Computed values

1. Ca₂LuSe₃ in P-3m1: DFT (r2SCAN) 3d-projected local density of states at the Fermi level per eV per calcium atom 0.19, 5d-projected local density of states at the Fermi level per eV per lutetium atom 0.74, 4f-projected local density of states at the Fermi level per eV per lutetium atom 0.001, 4p-projected local density of states at the Fermi level per eV per selenium atom 0.035
2. VPd₅Cu₄ in Pmma: DFT (r2SCAN) formation energy per atom -0.16 eV/atom
3. BaVSeS₂ in Amm2: DFT (r2SCAN) Vzz(V) -1.05 ×10²¹ V/m², V-site field-gradient asymmetry parameter 0.72, magnitude of CQ(V) 1.31 MHz, maximum vanadium nuclear quadrupole resonance (NQR) frequency 0.266 MHz, Vzz(Se) -9.93 ×10²¹ V/m², Se-site field-gradient asymmetry parameter 0.72
4. Li₄AsF in Cmc2₁: hybrid DFT (HSE06) calculated energy band gap 2.59 eV